First-principles data

Crystal, Symmetry, System, Method, Remark, Formation energy E_f [eV]
trigonal CsGeO6I, P312, "neutral Li_{i} defect, 27-site supercell, all Δμ = 0 relative to the elemental phases", AM05, doubtful: it includes the strain energy of another functional's geometry, -2.01